First-principles data

| Formula | Space group | Case | Functional | Remark | Result |
|---|---|---|---|---|---|
| RuPtP | - | (110)-cut slab, around 8 angstroms thick, outermost platinum swapped out for iridium | v2-sregTM | - | density of states within about 0.2 eV of the Fermi level 0.731 states/eV per atom |
| CdZn$_{2}$STe$_{2}$ | C222, orthorhombic | neutral tellurium monovacancy, 24-atom supercell | PBEsol | - | density of states within about 0.4 eV of the Fermi level 0.036 states/eV per atom |
| BaLaNi$_{2}$As$_{2}$ | P-3m1, trigonal | - | PBEsol | without LO-TO splitting | top optical phonon 242 cm-1 |
| BiK2Rb | P-6m2 | (11-20) face, 6.2 Å thin film | HISS+SOC | - | calculated smallest direct gap 0.206 eV |
| Ca$_{2}$PtAu(110) | P4/mmm, tetragonal | 7.4 Å thick | r2SCAN+SOC | - | work function 3.1 eV |
| Pt4Pd5Ge4 | I4/m | - | r²SCAN | - | energy of formation -0.4 eV/atom |
| zircon-type LuVO$_{4}$ | I4$_{1}$/amd, tetragonal | niobium substitutional on lutetium, 1 out of 6 | r²SCAN | - | lattice constant a 6.960 Å; lattice constant c 6.188 Å; mean distance from the doped site to its 8 nearest neighbours 2.187 Å; change in volume per atom -2.002 % |
| B$_{5}$N$_{4}$As | Imm2, orthorhombic | silicon substitutional on boron (next to 4 N), 1 out of 25 | r²SCAN | - | density of states within about 0.4 eV of the Fermi level 0.043 states/eV per atom |
| ZrRhAl$_{5}$ | P4/mmm, tetragonal | neutral rhodium self-interstitial, 28-atom supercell | BLYP | - | density of states within about 0.4 eV of the Fermi level 0.305 states/eV per atom |
| La3GaSi | P21/m | (100) surface, 13.7 Å film | HSE06 | - | work function 4.1 eV |
| AgBiF$_{4}$(101) | P4/mmm, tetragonal | 6.5 Å thick | PET-MAD-S 1.6 (machine-learned potential) | - | surface energy 0.3 J/m2 |
| CsPb2F5 | I4/mmm | (100) surface, 11.8 Å film | HSE06 | doubtful: the cell's symmetry or starting geometry may have kept it from a lower structure | calculated smallest direct gap 4.722 eV |
| YSb$_{4}$Te$_{7}$ | P-3m1, trigonal | manganese substitutional on antimony (6-fold site), 1 out of 12 | PBEsol+DMFT | - | largest lasting moment of a d shell in the paramagnet 4.230 μB; largest instantaneous moment of a d shell 4.285 μB |
| SrPt$_{2}$Zn$_{4}$ | P4$_{2}$/mnm, tetragonal | neutral strontium self-interstitial, 28-atom supercell | AM05 | - | density of states within about 0.4 eV of the Fermi level 0.291 states/eV per atom |
| Au$_{8}$Sn(110) | I4/mmm, tetragonal | 12.5 Å thick | PBEsol+D3(BJ)-ATM | - | surface energy 1.7 J/m2 |
| BiAlB$_{2}$O$_{6}$ | C2, monoclinic | - | PBEsol | doubtful: the cell and its end members may not have kept one structure | energy of mixing from BiB3O6 and BiAl3O6 in the C2 structure -26.31 meV/atom |
| YbAgO$_{2}$ | R-3m, rhombohedral | neutral oxygen self-interstitial, 28-atom supercell | PBEsol | - | density of states within about 0.4 eV of the Fermi level 2.936 states/eV per atom |
| Sr$_{2}$Ag$_{3}$GaAl$_{4}$ | P-4m2, tetragonal | neutral argon interstitial, 30-atom cell, chemical potentials of the pure elements | PBEsol | - | defect formation energy 4.0 eV |
| Hf$_{2}$Ti$_{2}$Se$_{7}$Te | Pm, monoclinic | - | r2SCAN+D3(BJ) | - | energy of formation -1.3 eV/atom |
| Cs$_{2}$MnF$_{2}$Cl$_{4}$ | I4/mmm, tetragonal | - | r²SCAN | - | energy of formation -2.2 eV/atom |
| ZrAg5 | P4/mmm | (110) surface, 8.3 Å film | HISS | doubtful: it includes the strain energy of another functional's geometry | surface energy 1.1 J/m2 |
| AuAgF6 | P312 | neutral F vacancy, 24-atom cell | PBEsol | - | calculated gap between filled and empty levels 0.131 eV |
| Sc$_{4}$AgZnGa$_{2}$ | R-3m, rhombohedral | neutral scandium monovacancy (8-fold site), 32-atom cell, chemical potentials of the pure elements | LDA | doubtful: it includes the strain energy of another functional's geometry | defect formation energy 2.4 eV |
| Sc$_{3}$Pd$_{2}$Ga$_{4}$ | P-6, hexagonal | - | optB88-vdW | doubtful: it includes the strain energy of another functional's geometry | energy of formation -0.8 eV/atom |
| IrWO$_{5}$ | Amm2, orthorhombic | neutral tungsten on the iridium site, 28-atom supercell | r²SCAN | - | density of states within about 0.4 eV of the Fermi level 0.312 states/eV per atom |
| ZrNiGe | P63mc | (11-20) surface, 6.1 Å film | TASK | - | density of states within about 0.2 eV of the Fermi level 0.943 states/eV per atom |
| BaCuSn | C2/m, monoclinic | - | SevenNet-0 (machine-learned potential) | doubtful: it relaxed to a cell whose proportions differ from the given one's by over 8% | bulk modulus 31 GPa |
| Sr2Fe2OSe2F2 | I4/mmm | neutral Sr vacancy, 36-atom cell | PBEsol | - | density of states within about 0.4 eV of the Fermi level 0.572 states/eV per atom; spin polarisation near the Fermi level -10.50 %; net spin moment of the cell 27.41 μB; largest spin moment on one atom 3.062 μB |
| MgRh4Zn3 | R-3m | (11-20) surface, 10.6 Å film | PET-MAD-S 1.6 (machine-learned potential) | - | surface energy 1.8 J/m2 |
| Sr$_{2}$RhZn | R3m, rhombohedral | - | MACE-MPA-0 (machine-learned potential) | - | elastic constant C44 6.70 GPa; Poisson's ratio (Hill average) 0.289; longitudinal speed of sound in a polycrystal 2.944 km/s; transverse speed of sound in a polycrystal 1.604 km/s; elastic Debye temperature 166.1 K |
| ZrAl$_{3}$ | C2/m, monoclinic | - | r²SCAN | - | lattice constant a 5.650 Å; lattice constant b 5.652 Å; lattice constant c 9.069 Å |
| C40 CrSi$_{2}$ | P6$_{2}$22, hexagonal | molybdenum substitutional on silicon, 1 out of 18 | PBEsol | - | substitution energy 2.9 eV |